Calculated properties

Calculations on Na₂InVCl₆ [P1] with r2SCAN+U+rVV10 shifted to the HSE06 gap yield a calculated absorption threshold measured from the band-gap energy of 0.07 eV, a direct optical absorption onset E_onset at 10 μm⁻¹ of 1.96 eV, an α at 589 nm (direct transitions only) of 21 per μm and a maximum theoretical PV efficiency for a 0.5-micrometer-thick absorber (direct absorption only) of 19.0 %.